First-principles data

compound & symmetry & method & result \\
\hline
tetragonal CoPd$_{2}$Pt & #99 & r2SCAN meta-GGA & NN Co–Pt separation 2.61 Å; NN Co–Pd separation 2.62 Å; d$_{NN}$(Pd–Pd) 2.71 Å \\
rhombohedral ScHfZr$_{2}$ & #160 & r2SCAN meta-GGA & Sc local moment 0.31 Bohr magnetons; Hf local moment 0.04 Bohr magnetons \\
tetragonal MnTh$_{2}$N$_{4}$ & #139 & r2SCAN shifted to the HSE06 gap & long-wavelength refractive index 3.58; clamped-ion dielectric permittivity ε(∞) 12.8; 589 nm refractive index 3.70; birefringence Δn at long wavelengths 0.096; birefringence (λ = 589 nm) 0.253; direct-transition absorption onset at α = 1 × 10⁴ cm⁻¹ 0.94 eV \\
YPtAl6 & P4/mmm & r2SCAN meta-GGA & DOS(E$_{F}$) 0.20 per eV per atom \\
orthorhombic Ni$_{14}$CuAl & #38 & r2SCAN meta-GGA & magnetization M 0.5 μB per atom \\
Ca2Rh4GeAs3 & P-4m2 & r2SCAN meta-GGA & average net Bader charge per Ca atom 1.42 e; average net Bader charge per Rh atom -0.56 e; average net Bader charge per Ge atom 0.22 e; average net Bader charge per As atom -0.28 e \\
monoclinic Al$_{2}$AmBr$_{8}$ & #13 & r2SCAN+rVV10 & calculated band gap 1.3 eV \\
rhombohedral NaV$_{3}$O$_{6}$(SO$_{4}$)$_{2}$ & #155 & r2SCAN meta-GGA & volume per atom 12 Å³ per atom \\